Calculated properties

Formula, Space group, System, Functional, Remark, Result, experiment
Ir3Fe3Pt, Cmcm, -, MACE-MPA-0 (machine-learned potential), -, cell volume per atom 14 Å3/atom, -
SnGeSi6, I-4, -, r2SCAN-L, -, harmonic average of the effective mass of holes over crystal directions 0.201 m_0, -
Sn8Ge7Si, P3m1, +1.5% biaxial strain in the (11-20) plane, r2SCAN+D3(BJ), -, density of states within about 0.4 eV of the Fermi energy 0.122 states/eV per atom, -
C14H4S12, P-1, at 6 GPa, DFT (LDA), -, calculated minimum direct band gap 0.434 eV, -
Ge4Sn4S2Te5Se, P2/m, -, SOGGA, -, ΔH_f -0.2 eV atom⁻¹, -
In3BAs2Sb2, Pmm2, -, PET-MAD-S 1.6 (machine-learned potential), -, θ_D^el 231.7 K, -
GaB3N2P2, -, "2D slab, uniaxial strain of +2% in the sheet plane, transverse to the shortest primitive vector", WC, doubtful, CBM depth below vacuum 3.5 eV, -
Fe3C, P6322, -2.25% biaxial strain in the (0001) plane, PBEsol+DMFT, -, calculated E_g 0.0 eV, "unstrained Fe3C (Pnma): band gap 0 eV (a metal, no gap)"
Co3Pt4Cu5, P3m1, "+1.5% strain along the [11-20] axis, no transverse cell relaxation", DFT-HSE06, -, magnetic moment 0.6 μ_B/atom, -
AgZn5, Cmmm, -, SOGGA, -, ΔH_f 0.0 eV atom⁻¹, -
Ga5Al3TeSe7, P3m1, at 1.5 GPa, r2SCAN+D3(BJ), -, harmonic average of the effective mass of holes over crystal directions 0.279 m_0, -
Co2NiCu3, P3m1, -, MACE-MPA-0 (machine-learned potential), -, Voigt–Reuss–Hill shear modulus 60.92 GPa; VRH Young's modulus 162.0 GPa; elastic stiffness constant C11 262.9 GPa; elastic stiffness constant C12 147.8 GPa; elastic stiffness constant C13 80.92 GPa; elastic stiffness constant C33 284.7 GPa, -
Ti2NiZn5, I4/mmm, -1% biaxial strain in the (110) plane, DFT-PBEsol, -, cell volume per atom 14 Å3/atom, -
CIF3, Cmc21, -1.5% biaxial strain in the (010) plane, HSE06+BSE, -, binding energy E_b of the lowest-energy direct exciton 2.351 eV, -
Ta2MoO8, Cmm2, (100) plane strained biaxially by +1.6%, DFT-r2SCAN, -, a-axis lattice constant 3.757 Å; b-axis lattice constant 20.98 Å; lattice constant c 3.958 Å; calculated density 6.237 g/cc; average nearest-neighbour interatomic distance 1.869 Å; smallest first-neighbour distance of oxygen 1.713 Å, -
SnGeS3, P-31m, -, r2SCAN+rVV10, -, reflectivity at 589 nm 27.75 %; refractive index at 589 nm 3.129; imaginary part of the refractive index at 589 nm 0.524; refractive index at 193 nm 1.925; imaginary part of the refractive index at 193 nm 2.312, -